| formula | case | functional | remark | result |
|---|---|---|---|---|
| clean ruthenium (0001) surface | bis(ethylcyclopentadienyl)ruthenium adsorbed on a full inhibitor layer of HCOOH (bound by HCOOH → CHO2* + ½ H2; 7.6 per nm²), 1.57 nm² periodic slab model | transition-state theory on r2SCAN+rVV10 | not checked against measurements; with estimated vibrations | Arrhenius activation energy of molecular desorption at 250 °C 0.80 eV; log10 of the attempt frequency for molecular desorption in s⁻¹ at 250 °C 18.2; 150 °C rate constant for desorption as the intact molecule, as log10(k/s⁻¹) 8.6; 250 °C rate constant for desorption as the intact molecule, as log10(k/s⁻¹) 10.5; 350 °C rate constant for desorption as the intact molecule, as log10(k/s⁻¹) 11.7 |
| amorphous WO3 with an OH density of 4.1 nm⁻², as a model of native W oxide | MoCl5 adsorbed on a full inhibitor layer of bis(dimethylamino)dimethylsilane (bound by SiMe2(NMe2)2 + 2 H* → SiC4H13N* + C2H7N; 2.0 per nm²), less one molecule per cell,, 1.46 nm² periodic slab model | transition-state theory on rev-vdW-DF2//r2SCAN+rVV10 | not checked against measurements; one patch of a glass that a learned potential made; with estimated vibrations | Arrhenius activation energy of molecular desorption at 400 °C 1.50 eV; 250 °C rate constant for desorption as the intact molecule, as log10(k/s⁻¹) 2.8; 400 °C rate constant for desorption as the intact molecule, as log10(k/s⁻¹) 6.1; 550 °C rate constant for desorption as the intact molecule, as log10(k/s⁻¹) 8.1 |
| clean tungsten (110) surface | tricarbonyl(2,3-dimethylbutadiene)ruthenium adsorbed, 1.13 nm² periodic slab model | transition-state theory on r2SCAN+rVV10 | - | Arrhenius activation energy of molecular desorption at 250 °C 5.75 eV; log10 of the attempt frequency for molecular desorption in s⁻¹ at 250 °C 21.7; 150 °C rate constant for desorption as the intact molecule, as log10(k/s⁻¹) -46.8; 250 °C rate constant for desorption as the intact molecule, as log10(k/s⁻¹) -33.7; 350 °C rate constant for desorption as the intact molecule, as log10(k/s⁻¹) -24.8; 450 °C rate constant for desorption as the intact molecule, as log10(k/s⁻¹) -18.4 |
| methylated a-SiO2 (SiOCH model) with 2.8 Si-CH3 and 1.4 OH per nm² | methylsilane adsorbed, 1.45 nm² periodic slab model | transition-state theory on HSE06-D3(BJ)//r2SCAN+rVV10 | not checked against measurements; one patch of a glass that a learned potential made; the slab may have a lower form | Arrhenius activation energy of molecular desorption at 250 °C 0.41 eV; 150 °C rate constant for desorption as the intact molecule, as log10(k/s⁻¹) 10.1; 250 °C rate constant for desorption as the intact molecule, as log10(k/s⁻¹) 11.0; 350 °C rate constant for desorption as the intact molecule, as log10(k/s⁻¹) 11.6; 450 °C rate constant for desorption as the intact molecule, as log10(k/s⁻¹) 12.1 |
| clean molybdenum (110) surface | Mo(CO)6 adsorbed on a full inhibitor layer of butyl(dimethylamino)dimethylsilane (bound by SiMe2(nBu)(NMe2) → SiC8H20N* + ½ H2; 2.0 per nm²), 1.54 nm² periodic slab model | transition-state theory on r2SCAN+rVV10 | not checked against measurements; with estimated vibrations | Arrhenius activation energy of molecular desorption at 250 °C 0.42 eV; log10 of the attempt frequency for molecular desorption in s⁻¹ at 250 °C 16.4; 150 °C rate constant for desorption as the intact molecule, as log10(k/s⁻¹) 11.4; 250 °C rate constant for desorption as the intact molecule, as log10(k/s⁻¹) 12.4; 350 °C rate constant for desorption as the intact molecule, as log10(k/s⁻¹) 13.0 |
| amorphous Ta2O5 with 4.7 OH/nm² | MoCl5 adsorbed on a full inhibitor layer of bis(dimethylamino)dimethylsilane (bound by SiMe2(NMe2)2 + H* → SiC4H12N* + C2H7N; 3.1 per nm²), less one molecule per cell,, 1.27 nm² periodic slab model | transition-state theory on rev-vdW-DF2//r2SCAN+rVV10 | not checked against measurements; one patch of a glass that a learned potential made; the adsorbed precursor is ionized, so this holds only at about one per cell; the slab has a lower form; with estimated vibrations | Arrhenius activation energy of molecular desorption at 400 °C 0.70 eV; 250 °C rate constant for desorption as the intact molecule, as log10(k/s⁻¹) 9.7; 400 °C rate constant for desorption as the intact molecule, as log10(k/s⁻¹) 11.3; 550 °C rate constant for desorption as the intact molecule, as log10(k/s⁻¹) 12.2 |
| amorphous Al2O3 with 7.2 OH per nm² | HfCl4 adsorbed on a full inhibitor layer of aniline (bound by aniline + OH* → C6H6N* + H2O; 4.5 per nm²), less one molecule per cell,, 1.11 nm² cell | transition-state theory on rev-vdW-DF2//r2SCAN+rVV10 | not checked against measurements; one patch of a glass that a learned potential made; the slab has a lower form; with estimated vibrations | Arrhenius activation energy of molecular desorption at 250 °C 1.02 eV; 150 °C rate constant for desorption as the intact molecule, as log10(k/s⁻¹) 4.9; 250 °C rate constant for desorption as the intact molecule, as log10(k/s⁻¹) 7.2; 350 °C rate constant for desorption as the intact molecule, as log10(k/s⁻¹) 8.8 |
| bare cubic TaN(100), distorted | HfI4 adsorbed, 1.54 nm² periodic slab model | transition-state theory on optB88-vdW//r2SCAN+rVV10 | not checked against measurements; a structure isn't fully relaxed; its electronic state is in doubt; the ideal slab's distortion is peculiar to this cell | Arrhenius activation energy of molecular desorption at 250 °C 3.95 eV; 150 °C rate constant for desorption as the intact molecule, as log10(k/s⁻¹) -28.2; 250 °C rate constant for desorption as the intact molecule, as log10(k/s⁻¹) -19.2; 350 °C rate constant for desorption as the intact molecule, as log10(k/s⁻¹) -13.1; 450 °C rate constant for desorption as the intact molecule, as log10(k/s⁻¹) -8.7 |